Computed values

Ba₂Pd₆GeBi (space group C2/m, No. 12)
functional: DFT (r2SCAN)
ωp: 2.70 eV
square root of the mean-square Fermi velocity: 4.06 ×10⁵ m/s
product of electrical resistivity ρ and carrier mean free path λ: 29.7 ×10⁻¹⁶ Ω m²
plasma frequency along the direction where it is lowest: 2.02 eV
maximum plasma energy ħω_p: 3.08 eV
ρ0λ along the best axis: 24.4 ×10⁻¹⁶ Ω m²

TiV₂Mo₆ (space group C2/m, No. 12)
functional: DFT (r2SCAN)
ωp: 5.40 eV
square root of the mean-square Fermi velocity: 5.17 ×10⁵ m/s
product of electrical resistivity ρ and carrier mean free path λ: 9.80 ×10⁻¹⁶ Ω m²
plasma frequency along the direction where it is lowest: 5.05 eV
maximum plasma energy ħω_p: 5.82 eV
ρ0λ along the best axis: 8.50 ×10⁻¹⁶ Ω m²

Ca3PtZn8 (space group R-3m)
functional: DFT (r2SCAN)
ωp: 4.68 eV
square root of the mean-square Fermi velocity: 6.08 ×10⁵ m/s
product of electrical resistivity ρ and carrier mean free path λ: 14.8 ×10⁻¹⁶ Ω m²
plasma frequency along the direction where it is lowest: 4.67 eV
maximum plasma energy ħω_p: 4.70 eV
ρ0λ along the best axis: 14.2 ×10⁻¹⁶ Ω m²

V2Mn (space group Cmcm)
functional: DFT (r2SCAN)
ωp: 4.77 eV
square root of the mean-square Fermi velocity: 4.64 ×10⁵ m/s
product of electrical resistivity ρ and carrier mean free path λ: 10.8 ×10⁻¹⁶ Ω m²
plasma frequency along the direction where it is lowest: 3.54 eV
maximum plasma energy ħω_p: 5.37 eV
ρ0λ along the best axis: 8.47 ×10⁻¹⁶ Ω m²

RhCuIn₂ (space group P4/mmm, No. 123)
functional: DFT (r2SCAN)
ωp: 6.26 eV
square root of the mean-square Fermi velocity: 8.33 ×10⁵ m/s
product of electrical resistivity ρ and carrier mean free path λ: 10.8 ×10⁻¹⁶ Ω m²
plasma frequency along the direction where it is lowest: 5.20 eV
maximum plasma energy ħω_p: 6.73 eV
ρ0λ along the best axis: 9.48 ×10⁻¹⁶ Ω m²

Pd₁₂CuAg₃ (space group P4/mmm, No. 123)
functional: DFT (r2SCAN)
ωp: 5.68 eV
square root of the mean-square Fermi velocity: 4.38 ×10⁵ m/s
product of electrical resistivity ρ and carrier mean free path λ: 8.55 ×10⁻¹⁶ Ω m²
plasma frequency along the direction where it is lowest: 5.46 eV
maximum plasma energy ħω_p: 5.79 eV
ρ0λ along the best axis: 8.24 ×10⁻¹⁶ Ω m²

Hf₂PdAu₆ (space group C2/m, No. 12)
functional: DFT (r2SCAN)
ωp: 3.56 eV
square root of the mean-square Fermi velocity: 4.77 ×10⁵ m/s
product of electrical resistivity ρ and carrier mean free path λ: 21.0 ×10⁻¹⁶ Ω m²
plasma frequency along the direction where it is lowest: 2.79 eV
maximum plasma energy ħω_p: 4.29 eV
ρ0λ along the best axis: 16.4 ×10⁻¹⁶ Ω m²

Sc₆FeRh₅ (space group Immm, No. 71)
functional: DFT (r2SCAN)
ωp: 3.51 eV
square root of the mean-square Fermi velocity: 5.52 ×10⁵ m/s
product of electrical resistivity ρ and carrier mean free path λ: 23.5 ×10⁻¹⁶ Ω m²
plasma frequency along the direction where it is lowest: 3.38 eV
maximum plasma energy ħω_p: 3.63 eV
ρ0λ along the best axis: 21.5 ×10⁻¹⁶ Ω m²

Y₄PTe₃ (space group Cmmm, No. 65)
functional: r2SCAN+rVV10
ωp: 2.97 eV
square root of the mean-square Fermi velocity: 4.91 ×10⁵ m/s
product of electrical resistivity ρ and carrier mean free path λ: 28.7 ×10⁻¹⁶ Ω m²
plasma frequency along the direction where it is lowest: 2.46 eV
maximum plasma energy ħω_p: 3.39 eV
ρ0λ along the best axis: 23.0 ×10⁻¹⁶ Ω m²

LaCoAl₅ (space group P4/mmm, No. 123)
functional: DFT (r2SCAN)
ωp: 4.37 eV
square root of the mean-square Fermi velocity: 7.18 ×10⁵ m/s
product of electrical resistivity ρ and carrier mean free path λ: 19.0 ×10⁻¹⁶ Ω m²
plasma frequency along the direction where it is lowest: 2.44 eV
maximum plasma energy ħω_p: 5.07 eV
ρ0λ along the best axis: 14.2 ×10⁻¹⁶ Ω m²

Y₂Ni₃Ru (space group R3̄m, No. 166)
functional: DFT (r2SCAN)
ωp: 3.38 eV
square root of the mean-square Fermi velocity: 3.13 ×10⁵ m/s
product of electrical resistivity ρ and carrier mean free path λ: 14.3 ×10⁻¹⁶ Ω m²
plasma frequency along the direction where it is lowest: 3.26 eV
maximum plasma energy ħω_p: 3.61 eV
ρ0λ along the best axis: 11.7 ×10⁻¹⁶ Ω m²

Nb₃MoSeS₇ (space group R3m, No. 160)
functional: r2SCAN+rVV10
ωp: 1.55 eV
square root of the mean-square Fermi velocity: 1.84 ×10⁵ m/s
product of electrical resistivity ρ and carrier mean free path λ: 48.7 ×10⁻¹⁶ Ω m²
plasma frequency along the direction where it is lowest: 0.48 eV
maximum plasma energy ħω_p: 1.87 eV
ρ0λ along the best axis: 33.4 ×10⁻¹⁶ Ω m²